bare Ru(0001) versus amorphous SiO2 with 4.1 OH per nm², initial uptake of (1-ethyl-1,4-cyclohexadiene)(ethylbenzene)ruthenium after the inhibitor 3-hexyne (100 Pa; a layer with a one-molecule gap in each cell wherever it stays), precursor at 10 Pa by transition-state theory on optB88-vdW//r2SCAN+rVV10 (no better than guessing on published processes) (remark: r2SCAN+rVV10 missed its lab check on sticking probabilities; first steps on ideal surfaces, not a film's selectivity; one patch of a glass that a learned potential made; the reference surface relaxed to a lower form; the slab has a lower form; this approach missed its lab check on selectivity; uptake on Ru(0001) is rough; uptake on SiO2 is rough) => log10 of the ratio of the uptake rate on Ru(0001) to that on SiO2 at 150 °C -51.0